Calculated properties

Calculations on P-substituted SnO2 (P42/mnm, 2.08% of the Sn sublattice, dopant concentration 5.7×10²⁰ cm⁻³) (without spin-orbit coupling, periodic arrangement of neutral dopant atoms, undoped bulk r2SCAN cell dimensions) with TASK on r2SCAN geometries (remark: not checked against measurements) yield a shift on doping of the lowest level into which the valence band edge splits of -0.185 eV, a spectral weight of the lowest level into which the valence band edge splits of 7 %, a shift on doping of the second-lowest level into which the valence band edge splits of 0.055 eV and a spectral weight of the second-lowest level into which the valence band edge splits of 89 %.

With DFT-HSE06, we obtain for interstitial B in BN (space group F-43m) (net spin 0 μB at charge +1 and 1 μB at charge 0, in a metastable form at charge +1) a transition level above valence band (+1/0) of 2.76 eV and a transition level below conduction band (+1/0) of 3.03 eV.

Calculations on a substitutional Ta impurity at the Hf site paired with a substitutional Sn impurity at the Hf site in m-HfO2 (lowest formation energy configuration for each q) with DD-r2SCAN (remark: not checked against measurements) yield a relaxation volume (charge -1, Fermi level at the valence band top) of 12.0 Å³, a relaxation volume (charge -1, Fermi level at the conduction band bottom) of 10.8 Å³, a slope of the formation energy with tensile biaxial strain in the (001) plane (charge -1, Fermi level at the valence band top) of -126 meV/% and a slope of the formation energy with tensile strain under uniaxial stress along [100] (charge -1, Fermi level at the valence band top) of -99 meV/%.

Calculations on a Ga atom (bonded to 5 O; 3.53 Å from the defect) at an O vacancy holding two H (charge +2; as one H on metal and a hydroxyl; the missing O was bonded to 1 Ga and 3 Zn; nearest metals Zn at 1.8 Å, Zn at 1.9 Å, Ga at 2.2 Å, Zn at 2.9 Å and Ga at 3.3 Å) in amorphous multicomponent oxide with In, Ga and Zn cations in a mole ratio of 1:3:2 with LAK on r2SCAN geometries (remark: such values missed their lab check; a learned potential made the glass) yield a quadrupole coupling C_Q of ⁷¹Ga of 15.8 MHz.